DFT results

RPBE predicts that bcc Mo Σ5 (310)[001] symmetrical tilt grain boundary with Pb impurity (one solute atom per 0.78 nm²) (remark: the same calculation in r2SCAN missed its lab check) has a segregation energy at the most stable site, relative to a substitutional site in bulk Mo (negative = favorable segregation) of -1.07 eV.
RPBE predicts that Ge at the coincidence interface of Mo(110) with TiN(001) (one solute atom per 0.84 nm², matched at 12:10 surface cells, rotated by 26.2°, TiN strained by -1.9% and -4.1%) (remark: not checked against measurements; an idealized interface, with no sites tried inside the TiN) has a segregation energy at the most stable site, relative to a substitutional site in bulk Mo (negative = favorable segregation) of -1.00 eV.
RPBE gives sulfur at the coincidence-lattice interface between the (110) face of Mo and the (0001) face of Ti (one solute atom per 1.05 nm², matched at 15:14 surface cells, rotated by 0.4°, Ti strained by 1.4% and -0.6%) (remark: not checked against measurements; an idealized interface, with no sites tried inside the Ti; the partner has distorted; a lower, rearranged form isn't counted) a segregation energy at the most stable site, relative to a substitutional site in bulk Mo (negative = favorable segregation) of -3.25 eV.